- clean wz-ZnO(10$\bar{1}$0) surface, surface Zn atom (bonded to 3 O, and to Cl of the adsorbate; level with the adsorbate-free surface's top heavy atom; one of 2 alike) beside intact adsorbed HfCl4, coverage 0.75 per nm²: r2SCAN ΔSCF on r2SCAN+rVV10 geometries (remark: its lab check passed, but had no case like this; its calibration, in a metal, may not carry over) Zn 2p3/2 core ionization energy (relative to the vacuum level of the surface with no adsorbate, calibrated using one experimental peak) 1026.45 eV